Computed values

$\mathrm{V_{As}}^{0}$ (8-fold site) in As$_{2}$CdSr$_{2}$ in Cmc2$_{1}$ (30 atoms/cell) was studied in PBEsol, where its net spin magnetization integrated over the cell equals 0.980 μB and its max. atomic spin moment m$_{s}$ equals 0.085 μB. Within PBEsol, a neutral O vacancy (site 2 of 5) in NaBaScSi2O7 in P21/m (24-atom cell) is found to have a calculated maximum gap around the Fermi energy of 2.865 eV and a calculated energy gap between occupied and unoccupied states of 2.865 eV. A neutral Ca-on-Pd antisite (site 2 of 4) in CaMg2Pd9 in P4/mmm (24-atom cell, from the pure elements) was studied in MACE-MPA-0 (machine-learned potential), where its formation energy E$_{f}$ equals -0.81 eV. The (010) facet of NbNiTa in Fddd (thickness t = 8.4 Å) was studied in HSE06 (remark: doubtful: it includes the strain energy of another functional's geometry), where its γ$_{surf}$ equals 2.70 J/m^2.